| compound | symmetry | system | method | remark | result |
|---|---|---|---|---|---|
| a free-standing (111) film of 5 cation layers cut from polar orthorhombic (Pca21) HfO2 | - | polar axis c, at +3% biaxial strain, with 1 × (OH⁻ added on the positive face and H⁺ added on the negative face) per 48 Å² cell | r2SCAN+rVV10 | not checked against measurements | mean bond length of OH bound to 2 cations (at the polarization's positive face) 2.21 Å; mean Bader charge of OH bound to 2 cations (at the polarization's positive face) -0.68 e |
| hydrogenated a-SiC containing 42 atom % H (Si$_{40}$C$_{44}$H$_{60}$ supercell) | - | reaction Si-CH3 + NH3 → Si-NH2 + CH4 of one molecule with one Si-CH3 bond, at one 1.88 Å bond picked as typical, with the attacked Si bonded to 4 C, and the leaving C to 3 H and 1 Si at angles of 106°, 108° and 120° to the bond, before the molecule comes | r2SCAN+rVV10 | the glass is a bond-switching model | Bader charge of the attacked Si 2.78 e; Bader charge of the leaving C -0.73 e |
| half-Heusler MgPtSb | No. 216 | relaxed using the r2SCAN functional | r2SCAN + spin-orbit coupling | - | mean Fermi velocity 8.82 ×10⁵ m/s |
| hexagonal La$_2$O$_3$ | No. 164 | Rh$_{La}$ center | DD-RSH-CAM | the carriers may be the host's own; a charge may not be stable; a further charge may be stable | highest stable charge 6 e |
| Ir | No. 225 | vacancy-mediated migration of Hf, substituting for Ir, as a complex with a vacant Ir site | r²SCAN | not checked against measurements | migration barrier (in all three dimensions) 2.54 eV; top of the highest hop in which the guest moves (above the lowest guest-vacancy pair) 1.69 eV; solute-vacancy binding energy (positive if they attract) 0.03 eV |
| O-site vacancy in amorphous quaternary In–Ga–Zn–O, In:Ga:Zn = 5:1:3 | - | 168-atom supercell, sample 6 | DD-PBE0 + transition-state theory with r2SCAN prefactors | a learned potential made the glass; not checked against measurements | log10 of the defect's diffusivity in cm²/s (charge +2, at 100 °C) -17.6; log10 of the defect's diffusivity in cm²/s (charge +2, at 200 °C) -13.8; log10 of the defect's diffusivity in cm²/s (charge +2, at 300 °C) -11.4; log10 of the defect's diffusivity in cm²/s (charge +2, at 400 °C) -9.7 |
| O vacancy with 2 added F atoms near the amorphous HfO$_2$/amorphous In$_2$O$_3$ interface | - | d$_{int}$ = 0.0 Å (in a-HfO$_2$, from interface #1) | HISS | one site in one model; shallow levels aren't counted; includes a wider rearrangement of the stack | stable charge across the gap of amorphous In2O3 0.00 e |
| In-Ga-Zn oxide (amorphous, 2:3:1 metal atomic ratio) | - | O atom (of a hydroxyl; neighbours Ga at 1.91 Å (which has 4 O), Ga at 1.98 Å (5 O), In at 2.50 Å (6 O); H at 0.983 Å; 0.98 Å from the defect) at interstitial H (charge +1; as a hydroxyl; nearest metals Ga at 2.4 Å, Ga at 2.5 Å, Ga at 2.8 Å, Ga at 2.8 Å and In at 3.2 Å) | HSE06 ΔSCF on r2SCAN geometries | a learned potential made the glass; without the cell's charged background, about 0.2 eV higher per unit of positive charge | core-level O 1s binding-energy shift (relative to its element's mean in the defect-free film) 2.08 eV |
| SiMe3(OMe) adsorbed on dried amorphous SiO2, with strained, exposed Si and 1.4 free OH per nm² | - | adsorbed without dissociation, 0.69/nm² | RPBE-D3//r2SCAN+rVV10 | the same calculation in r2SCAN+rVV10 missed its lab check; one small patch, and a learned potential made the glass; the surface is metastable, as it has a lower form | adsorption energy (negative if bound) -1.27 eV |
| manganese at the coincidence-lattice interface of rhodium (111) with the titanium-terminated (111) face of TiN | - | one impurity atom per 1.00 nm², near-coincidence match of 16:13 surface cells, in-plane rotation 13.9°, misfit accommodated by straining TiN -0.4% and -0.4% | r²SCAN | not checked against measurements; an idealized interface, with no sites tried inside the TiN; the conductor would break within itself first | free-surface segregation energy from a substitutional site in bulk Rh (negative if bound) (solute on the TiN fracture surface) 1.24 eV |
| splitting of Al(CH$_3$O)(CH$_3$)* into Al(CH$_3$O)* and CH$_3$* on the Al$_3$Ta(110) surface with aluminum as the outermost layer | - | - | harmonic transition-state theory on RPBE//rev-vdW-DF2 | - | log10 of the forward rate constant in s⁻¹ (200 °C) 0.2; log10 of the forward rate constant in s⁻¹ (300 °C) 2.2; log10 of the forward rate constant in s⁻¹ (400 °C) 3.7; log10 of the backward rate constant in s⁻¹ (300 °C, per site at unit coverages) 10.2 |
| HF adsorbed on 4H-SiC(0001), with one OH on each top Si atom | - | coverage 1.02 per nm², intact | r2SCAN+rVV10 | an idealized termination | shortest hydrogen bond (F-H···O, from the adsorbate's H to the acceptor) 1.49 Å; largest change in F-H bond length on adsorption 0.051 Å |
| wet-etch step in which aqueous HF$_2$⁻ breaks the Ge-Sn bond of the GeSn cluster model Ge(OH)$_3$-SnH$_3$ | - | 3 additional explicit H₂O, etchant at 1 mol L⁻¹, associative reaction path | ωB97M-V/SMD//B3LYP-D4 | this method missed its lab check | Gibbs energy barrier at 25 °C (largest rise from the reactants or any minimum reached first) 109.8 kJ/mol; log10 of the Eyring rate per bond in s⁻¹ (25 °C, 1 mol/L of etchant) -6.4; log10 of the second-order Eyring rate constant per bond in L mol⁻¹ s⁻¹ (25 °C, dilute limit) -6.4 |
| exchange reaction AlF$_3$(g) + AlI$_3$(g) → AlF$_2$I(g) + AlFI$_2$(g) | - | - | collision-limit rate theory on PBE0-D3(BJ)//ωB97X-D3(BJ) | not checked against measurements; no saddle was found, and the real rate may be far lower; the pair may be trapped as a complex | log10 of an upper bound on the rate constant in cm³ molecule⁻¹ s⁻¹ (100 °C, high-pressure limit) -9.7; log10 of an upper bound on the rate constant in cm³ molecule⁻¹ s⁻¹ (200 °C, high-pressure limit) -9.6; log10 of an upper bound on the rate constant in cm³ molecule⁻¹ s⁻¹ (300 °C, high-pressure limit) -9.5; log10 of an upper bound on the rate constant in cm³ molecule⁻¹ s⁻¹ (400 °C, high-pressure limit) -9.5 |
| Mn at the Σ11 (113)[1$\bar{1}$0] symmetric tilt grain boundary of fcc Cu | - | substitutional at a Cu site 2.2 Å from the GB plane, one solute per 0.85 nm² | r²SCAN | this method missed its lab check | segregation energy from a substitutional site in bulk Cu (negative if bound) -0.02 eV |
| amorphous Al$_2$O$_3$ film on bixbyite-phase In$_2$O$_3$(001) | - | mean line of the regular O atoms inside the amorphous Al2O3 in a stack | PBEsol on HSE06 geometries | one small model of the interface | standard deviation over atoms of the initial-state O 1s shift 0.43 eV |